Calculated properties

With r²SCAN+rVV10, we obtain for the (0001) surface of Tl2LaSb4O12Cl (space group R-3) a surface energy of 0.25 J/m2. Calculations on O₂₀P₃V₅ (space group P4/n) with DFT-HSE06 yield a calculated band gap of 2.80 eV. With r²SCAN+rVV10, we obtain for AsGeO₆Sc (space group P312) a density of 5.22 g/cm³, an energy above competing phases of 15 meV/atom and a cohesive energy of 5.47 eV/atom. With r²SCAN+rVV10, we obtain for the (01-12) surface of (CO2)(TeF6) (space group R-3) a surface energy of 0.10 J/m2. Calculations on Br₆NaRb₂Ru (space group C2/m) with r²SCAN+rVV10 yield a shear modulus of 8 GPa and a Young's modulus of 20 GPa. Calculations on AuWSbO6 (space group P42/mnm) with r²SCAN+U yield a volume of 13.4 Å³/atom. With r²SCAN+rVV10, we obtain for Nb₅S₈ (space group C2/m) a density of 4.58 g/cm³, an energy above competing phases of 116 meV/atom, a cohesive energy of 5.73 eV/atom and a states at Fermi level of 0.43 per eV per atom. Calculations on BiHf₂NaTa₅ (space group P4/nmm) with DFT-r2SCAN yield a formation energy of 0.01 eV/atom. With DFT-r2SCAN, we obtain for a neutral O vacancy in BiIrO4 (space group P21/c) (O-rich) a formation energy of 1.90 eV. With DFT-r2SCAN, we obtain for Hf3Os2Sb2 (space group I4/mmm) a density of 12.72 g/cm³, a cohesive energy of 6.31 eV/atom and a states at Fermi level of 0.306 per eV per atom. With DFT-HSE06, we obtain for Ba₃InNdO₆ (space group R3̄c) (remark: 4f levels left out) a calculated least direct gap of 4.73 eV. Calculations on AlInMg₂O₅ (space group R3m) with DFT-r2SCAN yield a formation energy of -2.72 eV/atom. With HSE06 with spin-orbit coupling, we obtain for Cl₆Cs₂LiSb (space group Fm3̄m) a share of Rashba's pattern in the conduction edge's spins in HSE06 of 0.00 %, a valley splitting of the valence edge in HSE06 of 0.000 meV and an excess of the least direct gap over the band gap with spin-orbit coupling in HSE06 of 0.54 eV. Calculations on the (101̄1) face of β-gallium germanium telluride with r²SCAN+D4 (remark: may be polar) yield a surface energy of 0.79 J/m2. With DFT-r2SCAN, we obtain for the (110) face of H₁₀MgRb₂Si₂Zn₂ (space group C2/m) a surface energy of 0.18 J/m2. Calculations on AlAs₇Be₈GdNa₇O₃₂ (space group C2) with DFT-HSE06 yield a calculated band gap of 5.12 eV. With r²SCAN+rVV10, we obtain for H₆Li₄Ru (space group P4/mnc) a volume of 9.2 Å³/atom. With r²SCAN+rVV10, we obtain for the (001) face of indium monochloride (space group I4̄2m) an ionization energy of 5.17 eV. Calculations on the (010) surface of beta-BiFeO3 (space group Pnma) with r²SCAN+U yield a surface energy of 0.90 J/m2. With DFT-r2SCAN, we obtain for BeP₂Si (space group P4̄m2) a shear modulus of 77 GPa and a Young's modulus of 185 GPa. Calculations on the (112̄0) face of Mo₁₂PtS₂₄ (space group P3m1) with r²SCAN+rVV10 yield a surface energy of 2.05 J/m2. With DFT-r2SCAN, we obtain for AlF₅Li₂ (space group Cmcm) a volume of 10.7 Å³/atom. With r²SCAN+rVV10, we obtain for MnIn14GeTe8Se16 (space group P1) (remark: the magnetic order is undecided) a largest atomic moment of 4.30 μB, a magnetisation of 0.04 T and a lead of parallel spins over the best other order of 0.0 meV per magnetic atom. With DFT-HSE06, we obtain for Ca2ErTaO6 (space group P21/c) (remark: 4f levels left out) a calculated least direct gap of 5.74 eV.